Computed values

orthorhombic BaMnSc₂S₅ (Cmcm) by r2SCAN meta-GGA => average volume per atom 21.9 Å³ per atom
hexagonal Zr₃Mn₃GaSn₄ (P6₃/mmc) by r2SCAN meta-GGA => average volume per atom 19.5 Å³ per atom
1T-CrTe₂ by r2SCAN+rVV10 => average volume per atom 26.0 Å³ per atom
orthorhombic BaCu₂O₄ (Cmmm) by SCAN => average volume per atom 15.5 Å³ per atom
BaTi5GaN2 (I4mm) by r2SCAN meta-GGA => average volume per atom 15.6 Å³ per atom
orthorhombic ZrGe (Cmcm), no spin by r2SCAN meta-GGA => average volume per atom 18.8 Å³ per atom
tetragonal Tb₃FeCr₂Te₄ (P4mm) by r2SCAN meta-GGA => average volume per atom 24.4 Å³ per atom
Ir2SiO6 (P-421m) by r2SCAN meta-GGA => average volume per atom 9.7 Å³ per atom
Sr3Zr2O7 (I4/mmm) by r2SCANh => average volume per atom 14.9 Å³ per atom
tetragonal Ni₅Rh₆Be₅ (P4/mmm) by r2SCAN meta-GGA => average volume per atom 10.8 Å³ per atom
orthorhombic ordered Hf₀.₅Zr₀.₅Se (Pmmn) by r2SCAN+rVV10 => average volume per atom 19.8 Å³ per atom
CoTa2S6 (R-3m) by r2SCAN+rVV10 => average volume per atom 18.5 Å³ per atom
rhombohedral InSn₂As (R3m) by r2SCAN+rVV10 => average volume per atom 31.6 Å³ per atom
cubic AlB₄O₆N (F4̄3m) by r2SCAN meta-GGA => average volume per atom 7.5 Å³ per atom
hexagonal Ti₇CrGa₄ (P6₃/mmc) by r2SCAN meta-GGA => average volume per atom 15.9 Å³ per atom
NbNi3Se5 (P21/m) by r2SCAN+rVV10 => average volume per atom 17.9 Å³ per atom
orthorhombic Fe₅N (C222₁) by r2SCAN meta-GGA => average volume per atom 11.0 Å³ per atom
rhombohedral InSbTe₂ (R3̄m) by r2SCAN+rVV10 => average volume per atom 31.4 Å³ per atom
ZnGeF4 (Pnma) by r2SCAN meta-GGA => average volume per atom 16.1 Å³ per atom
tetragonal Mg₄Co₂Pd₅Sb₄ (P4̄2m) by r2SCAN meta-GGA => average volume per atom 17.4 Å³ per atom
monoclinic K₂Ba₂SCl₄ (P2₁/m) by r2SCAN meta-GGA => average volume per atom 32.0 Å³ per atom
RhOSe (R-3m) by r2SCAN+rVV10 => average volume per atom 14.9 Å³ per atom
monoclinic ordered Mn₂Ga₀.₅Al₂.₅ (C2/m) by r2SCAN meta-GGA => average volume per atom 15.1 Å³ per atom
trigonal MnCoGa (P3̄m1) by r2SCAN meta-GGA => average volume per atom 12.7 Å³ per atom
monoclinic Bi₂FeMoO₇ (Cc) by r2SCAN+rVV10 => average volume per atom 13.4 Å³ per atom
Nb2Cu2B (R-3m) by r2SCAN meta-GGA => average volume per atom 14.2 Å³ per atom
monoclinic ZrRu₂O₇ (P2₁) by r2SCAN+rVV10 => average volume per atom 10.8 Å³ per atom
BaFe2O3(OH)2·9H2O (P-1) by r2SCAN+U+rVV10 => average volume per atom 8.8 Å³ per atom
rhombohedral AgTeO₃ (R3) by r2SCANh => average volume per atom 14.4 Å³ per atom
monoclinic RuVO₄ (Cc) by r2SCAN+U => average volume per atom 10.3 Å³ per atom
Na2CdGeS4 (Pmn21) by r2SCAN+rVV10 => average volume per atom 24.7 Å³ per atom
orthorhombic Na₇Ni₃Al₁₀O₂₄ (Amm2) by r2SCAN meta-GGA => average volume per atom 9.9 Å³ per atom